Simulation summary

SnGe7 (P3m1), -1.5% biaxial strain in the (0001) plane by SevenNet-0 (machine-learned potential) → V/N 25.0 Å³/atom